crystal & space group & system & method & longitudinal (P-wave) modulus fed into AMSET [GPa] \\
\hline
Cu3AuO2 & No. 214 & temperature: 600, bands: hse06, carriers: electrons, doping: 19 & strained cells' stresses (r2SCAN+U) & 125 \\
rhombohedral germanium monoselenide & - & temperature: 600, bands: hse06, carriers: holes, doping: 19 & strained cells' stresses (r2SCAN+rVV10) & 76 \\
PbSnTe2 & No. 166 & - & strained cells' stresses (r2SCAN+rVV10) & 85 \\
Ga2SbP & No. 122 & temperature: 900, bands: hse06, carriers: electrons, doping: 19 & strained cells' stresses (r2SCAN) & 128 \\
NaAgIn2Se4 & No. 166 & temperature: 600, bands: hse06, carriers: holes, doping: 19 & strained cells' stresses (r2SCAN) & 81 \\
CdZnSb2 & No. 14 & temperature: 600, bands: hse06, carriers: electrons, doping: 19 & strained cells' stresses (r2SCAN+rVV10) & 90 \\
rock-salt magnesium telluride & - & temperature: 900, bands: hse06, carriers: electrons, doping: 19 & strained cells' stresses (r2SCAN+rVV10) & 99 \\
K2Hg3NiO6 & No. 148 & temperature: 600, bands: hse06, carriers: electrons, doping: 19 & strained cells' stresses (r2SCAN+U) & 83 \\
Y2Sc2Te2Se3S2 & No. 2 & temperature: 600, bands: hse06, carriers: holes, doping: 19 & strained cells' stresses (r2SCAN) & 88 \\
half-Heusler LuPdSb & - & temperature: 300, bands: hse06, carriers: holes, doping: 19 & strained cells' stresses (r2SCAN) & 168 \\
Hg2As3P & No. 4 & temperature: 600, bands: hse06, carriers: holes, doping: 19 & strained cells' stresses (r2SCAN) & 78 \\
CsGaSb3As & No. 62 & temperature: 600, bands: hse06, carriers: electrons, doping: 19 & strained cells' stresses (r2SCAN+rVV10) & 55 \\